Calculated properties

HSE gives Mo substituting for V in VW [Pm-3m] (1 in 16) a near-Fermi-level density of states (DOS, window half-width ≈ 0.4 eV) of 0.686 states/eV per atom.
r²SCAN predicts that Ge substituting for Ga in CaScGa [P4/nmm] (1 in 8) has a ΔE_sub of -0.8 eV.
GGA-PBEsol predicts that Ru on the Fe site in Be4FeSi [F-43m] (1 in every 8 substituted) has a ΔE_sub of -0.5 eV.
PBEsol+DMFT gives the (100) facet of RbMnP [P4/nmm] (t_film = 13.4 Å) a calculated band gap Eg of 0.0 eV.
r²SCAN gives a neutral Al-on-Fe antisite in LuFe4Al8 [I4/mmm] (26-atom host supercell) an average outward displacement of the defect's nearest neighbors of 0.066 angstrom and a maximum change in position of a host atom of 0.103 angstrom.
GGA-PBEsol gives the (010) facet of MgCN2 (magnesium cyanamide) [Pnma] (t_film = 6.5 Å) an ionization potential of 5.8 eV.
TASK gives Ba2Ca2SbBiS [I4mm] (remark: doubtful) a hole eff. mass (directional harmonic avg.) of 0.361 m₀.
r²SCAN predicts that a neutral Na vacancy in NaH [Fm-3m] (54-atom cell) has a total spin magnetic moment of the cell of 1 μ_B and a maximum spin magnetic moment on a single atom of 0.035 μ_B.
PBEsol+DMFT predicts that Cr3GaTiSe8 [R3m] has a largest local d moment surviving at long times in the paramagnet of 3.187 μ_B and a largest unscreened (instantaneous) d-shell local moment of 3.406 μ_B.
MACE-MPA-0 (machine-learned potential) gives Ti5MoN6 [I4/mmm] a polycrystalline shear modulus in the Voigt-Reuss-Hill approximation of 116.3 GPa, an aggregate Young's modulus Y (VRH) of 296.4 GPa, a maximum phonon frequency at Γ (simulation cell) of 634.0 cm⁻¹, a ΔE_mix vs. Pm-3m MoN and Pm-3m TiN of -39.27 meV atom⁻¹, a VRH Poisson's ratio of 0.274 and an aggregate compressional wave velocity VP of 8.686 km s⁻¹.
GGA-PBEsol predicts that the (11-20) surface of Zr2W2C3 [R-3m] (7.8 Å film) (remark: doubtful: the cells may differ in a second way, such as a distortion that only some of them made, so their differences needn't come from the stated change) has a surface formation energy of 3.2 J m-2.
SevenNet-l3i5 (machine-learned potential) gives vanadium on the P site (site 1 of 5) in BeP2 (beryllium diphosphide) [C2/c] (1 in every 16 substituted) a ΔE_sub of 2.5 eV.
HSE03 predicts that Ga3Bi [P4mm] has a near-Fermi-level density of states (DOS, window half-width ≈ 0.4 eV) of 0.424 states/eV per atom.
r²SCAN predicts that a neutral vacancy on the O sublattice (next to 1 Lu, 1 Sc and 1 Ta) in LuScTa2O8 [P2] (24-atom simulation cell, with respect to the elemental phases) has a formation energy of 7.2 eV.
LAK gives L12 TiPd3 [Pm-3m] (remark: doubtful: the average over energy may be far from the value at the Fermi level itself, and can even change the other way) a near-Fermi-level density of states (DOS, window half-width ≈ 0.4 eV) of 0.773 states/eV per atom.
GGA-PBEsol predicts that a (110)-oriented slab of ordered Ta1.5Nb0.5Mn (film thickness ~9 Å, {110}-oriented with respect to the parent cubic axes) has a near-Fermi-level density of states (DOS, window half-width ≈ 0.2 eV) of 1.070 states/eV per atom.
HSE gives H on the O site (site 1 of 2) in SiO2 (silicon dioxide) [P6_322] (1 in every 24 substituted) a calculated largest spacing between adjacent energy levels near the Fermi level of 4.024 eV, a calculated HOMO-LUMO gap of 2.343 eV, a total spin magnetic moment of the cell of 1 μ_B and a maximum spin magnetic moment on a single atom of 0.209 μ_B. In experiments on undoped SiO2 (phase not stated), the band gap is 9.0 eV (300 K).
HSE gives the (110) surface of Co2Pt2Cu [Imm2] (6.4 Å film) (remark: doubtful: the run may have ended in a false, metastable or unconverged electronic or spin state) a work function φ of 5.0 eV.
WC gives Co3PdNi3 [I4mm] a magnetization M of 1.0 μB per atom.
r²SCAN predicts that Zr2Mo3Si4 [P2_1/c] has a volume per atom of 16 Å³/atom.
r2SCAN+D4 gives a 2D sheet of H2Cd2O3 a conduction band minimum below the vacuum level of 2.4 eV.
r²SCAN predicts that ordered Al0.75Ga0.25P0.5As0.5 [P-1] has a volume per atom of 22 Å³/atom.
r²SCAN predicts that a neutral vacancy on the Y sublattice (site 2 of 2) in Y3GeTe2 [Immm] (30-atom simulation cell, with respect to the elemental phases) has a formation energy of 2.7 eV.
LDA predicts that the (11-20) facet of Sc2SbTe [R3m] (t_film = 6.0 Å) has a near-Fermi-level density of states (DOS, window half-width ≈ 0.2 eV) of 0.735 states/eV per atom.
rVV10 predicts that TiMo2Se2Te4 [P3m1] has a calculated HOMO-LUMO gap of 0.000 eV.
LDA predicts that a 2D sheet of SnI2 (tin diiodide) [C2/m] (1 layer thick) has a conduction band minimum below the vacuum level of 4.1 eV.
HSE12s gives Ta on the W site (12-fold site) in TiW [R3] (1 in every 16 substituted) a near-Fermi-level density of states (DOS, window half-width ≈ 0.4 eV) of 0.654 states/eV per atom.
r2SCAN+SOC predicts that Sr on the Ca site (9-fold site) in Ca5Cu2Cd [Fmmm] (1 in every 20 substituted) has a near-Fermi-level density of states (DOS, window half-width ≈ 0.4 eV) of 0.659 states/eV per atom.
GGA-PBEsol gives the (110) facet of Mg3IrAu2 [P4/mmm] (t_film = 13.4 Å) a surface formation energy of 1.3 J m-2.
BEEF-vdW gives a neutral vacancy on the Al sublattice in VAl2Cl8 [C2/c] (44-atom host supercell) a calculated HOMO-LUMO gap of 0.083 eV.
GGA-PBEsol gives the (11-20) facet of ordered In0.5Al0.5As0.5Sb0.5 [R3m] (t_film = 8.6 Å) an ionization potential of 4.9 eV.
r2SCAN+rVV10 gives Zr on the Ti site in CaTi2O4 [Cmcm] (1 in every 12 substituted) a ΔE_sub of 0.0 eV.